Relaxed structures from a DFT study of the reaction Si-H* + W(NtBu)2(NMe2)2 → Si-NMe2* + WH(NtBu)2(NMe2) (ligand's swap with surface hydrogen) on Si(100)-(2×1), with one H on each dimer atom

They can include metastable forms, forms that only their symmetry keeps from distorting, and reference structures, such as a clean host or a free molecule. Many lattices were held, and may come from another functional. Learned potentials proposed many of the starting structures, and made any amorphous part.

A slab (2 C, 29 H, 1 N and 56 Si atoms), relaxed in r2SCAN+rVV10 with the first 32 atoms held:
88
Lattice="10.8715 0 0 0 10.8715 0 0 0 32.5" pbc="T T F"
H 0.806 0.806 6.006
H 6.239 0.804 6
H 1.912 1.912 6.006
H 7.35 1.914 6
H 3.524 3.524 6.006
H 8.957 3.522 6
H 4.63 4.63 6.006
H 10.068 4.632 6
H 0.804 6.239 6
H 6.242 6.242 6.006
H 7.348 7.348 6.006
H 1.914 7.35 6
H 3.522 8.957 6
H 8.959 8.959 6.006
H 4.632 10.068 6
H 10.066 10.066 6.006
Si 0 0 6.928
Si 5.436 0 6.928
Si 2.718 2.718 6.928
Si 8.154 2.718 6.928
Si 0 5.436 6.928
Si 5.436 5.436 6.928
Si 2.718 8.154 6.928
Si 8.154 8.154 6.928
Si 4.077 1.359 8.287
Si 9.513 1.359 8.287
Si 1.359 4.077 8.287
Si 6.795 4.077 8.287
Si 4.077 6.795 8.287
Si 9.513 6.795 8.287
Si 1.359 9.513 8.287
Si 6.795 9.513 8.287
Si 8.131 0.023 9.643
Si 5.46 2.693 9.642
Si 10.848 2.74 9.641
Si 8.176 5.415 9.642
Si 2.696 5.458 9.641
Si 0.023 8.13 9.641
Si 5.415 8.178 9.642
Si 2.741 10.849 9.641
Si 1.358 1.358 10.914
Si 4.078 4.075 10.913
Si 6.799 6.8 10.917
Si 9.511 9.51 10.914
Si 6.793 1.357 11.084
Si 9.508 4.073 11.077
Si 1.359 6.793 11.079
Si 4.08 9.517 11.077
Si 2.718 2.716 12.227
Si 5.439 5.435 12.223
Si 8.154 8.16 12.238
Si 0.001 10.866 12.226
Si 8.153 2.714 12.483
Si 10.869 5.429 12.473
Si 2.723 8.155 12.469
Si 5.44 10.866 12.486
Si 9.591 1.276 13.719
Si 4.001 1.434 13.721
Si 1.43 3.998 13.714
Si 6.717 4.154 13.72
Si 4.156 6.721 13.707
Si 9.441 6.863 13.715
Si 6.887 9.452 13.74
Si 1.29 9.586 13.711
Si 2.21 0.505 14.935
Si 0.508 2.208 14.935
Si 4.912 3.242 14.93
Si 3.214 4.941 14.921
Si 7.646 5.945 14.934
Si 5.942 7.648 14.927
Si 10.385 8.64 14.926
Si 8.702 10.367 14.984
H 8.043 1.984 16.166
H 2.586 0.125 16.33
H 0.128 2.587 16.329
H 5.262 2.898 16.338
H 2.844 5.317 16.318
H 8.02 5.567 16.331
H 5.548 8.001 16.324
H 10.789 8.254 16.312
N 8.417 10.836 16.624
C 7.8 1.24 16.933
H 6.703 1.165 16.996
H 8.602 8.879 17.38
C 8.136 9.833 17.638
H 7.056 9.663 17.761
H 8.168 1.617 17.896
H 8.539 10.155 18.607

A slab (2 C, 29 H, 1 N and 56 Si atoms), relaxed in r2SCAN+rVV10 with the first 32 atoms held:
88
Lattice="10.8715 0 0 0 10.8715 0 0 0 32.5" pbc="T T F"
H 0.806 0.806 6.005
H 6.239 0.804 6
H 1.912 1.912 6.005
H 7.35 1.914 6
H 3.524 3.524 6.005
H 8.957 3.522 6
H 4.63 4.63 6.005
H 10.068 4.632 6
H 0.804 6.239 6
H 6.242 6.242 6.005
H 7.348 7.348 6.005
H 1.914 7.35 6
H 3.522 8.957 6
H 8.959 8.959 6.005
H 4.632 10.068 6
H 10.066 10.066 6.005
Si 0 0 6.928
Si 5.436 0 6.928
Si 2.718 2.718 6.928
Si 8.154 2.718 6.928
Si 0 5.436 6.928
Si 5.436 5.436 6.928
Si 2.718 8.154 6.928
Si 8.154 8.154 6.928
Si 4.077 1.359 8.287
Si 9.513 1.359 8.287
Si 1.359 4.077 8.287
Si 6.795 4.077 8.287
Si 4.077 6.795 8.287
Si 9.513 6.795 8.287
Si 1.359 9.513 8.287
Si 6.795 9.513 8.287
Si 8.13 0.024 9.642
Si 5.46 2.694 9.641
Si 10.848 2.74 9.641
Si 8.176 5.412 9.64
Si 2.695 5.458 9.641
Si 0.024 8.13 9.64
Si 5.414 8.177 9.641
Si 2.739 10.85 9.642
Si 1.353 1.355 10.917
Si 4.078 4.075 10.912
Si 6.795 6.794 10.912
Si 9.514 9.512 10.911
Si 6.797 1.362 11.082
Si 9.507 4.072 11.077
Si 1.36 6.794 11.078
Si 4.081 9.517 11.078
Si 2.718 2.714 12.223
Si 5.437 5.434 12.227
Si 8.159 8.151 12.223
Si 10.863 10.87 12.235
Si 5.441 0.002 12.482
Si 8.158 2.713 12.488
Si 10.869 5.428 12.469
Si 2.725 8.156 12.471
Si 9.573 1.264 13.739
Si 4 1.437 13.721
Si 1.431 3.997 13.707
Si 6.717 4.153 13.723
Si 4.157 6.724 13.712
Si 9.438 6.861 13.708
Si 6.88 9.435 13.716
Si 1.29 9.584 13.71
Si 2.207 0.506 14.932
Si 0.504 2.209 14.926
Si 4.908 3.244 14.932
Si 3.21 4.943 14.919
Si 7.647 5.946 14.935
Si 5.946 7.649 14.934
Si 10.392 8.631 14.924
Si 8.667 10.314 14.983
H 6.218 0.282 16.079
H 2.582 0.128 16.328
H 0.15 2.603 16.322
H 5.245 2.893 16.342
H 2.833 5.316 16.315
H 8.026 5.569 16.329
H 5.564 8.029 16.327
H 10.785 8.224 16.307
N 8.178 10.609 16.616
C 6.958 0.483 16.861
H 7.134 1.571 16.888
H 10.078 10.258 17.451
C 9.159 10.807 17.671
H 6.517 0.189 17.822
H 9.418 0.997 17.803
H 8.763 10.435 18.625

A free molecule (10 C, 25 H, 3 N and 1 W atoms), relaxed in r2SCAN+rVV10:
39
pbc="F F F"
H 0.643 0.808 -2.476
W 0.358 -0.194 -1.109
C 3.303 0.216 1.629
C 2.114 1.088 1.209
C 2.605 2.478 0.789
C 1.121 1.212 2.367
N 1.48 0.475 0.074
H 4.011 0.119 0.802
H 2.96 -0.782 1.911
H 3.825 0.659 2.483
H 3.3 2.398 -0.049
H 1.76 3.096 0.476
H 3.113 2.97 1.624
H 0.721 0.229 2.632
H 0.287 1.856 2.082
H 1.61 1.639 3.247
C -2.441 1.365 0.903
C -2.639 0.436 -0.296
C -3.402 -0.821 0.136
C -3.415 1.164 -1.4
N -1.369 0.038 -0.84
H -1.892 0.85 1.694
H -1.868 2.247 0.605
H -3.405 1.692 1.304
H -3.548 -1.49 -0.716
H -2.842 -1.359 0.905
H -4.382 -0.555 0.541
H -2.868 2.054 -1.721
H -4.401 1.467 -1.036
H -3.546 0.511 -2.266
C -0.174 -3.013 -2.049
N 0.797 -2.027 -1.597
C 2.107 -2.626 -1.377
H -1.151 -2.55 -2.187
H -0.265 -3.831 -1.321
H 0.147 -3.449 -3.004
H 2.81 -1.882 -1.004
H 2.496 -3.038 -2.316
H 2.041 -3.449 -0.651
